Calculated properties

With r2SCAN+rVV10, we obtain for MoWSe6 in P4cc (remark: doubtful: it includes the strain energy of another functional's geometry) an enthalpy of mixing ΔH_mix from the P4/ncc end members WSe3 and MoSe3 of -1.008 meV atom⁻¹.
With PBE+D3(BJ), we obtain for WMo3Se12 in P4, No. 75 (remark: doubtful: the cell and its end members may not have kept one structure) an enthalpy of mixing ΔH_mix from the P4/ncc end members WSe3 and MoSe3 of -0.267 meV atom⁻¹.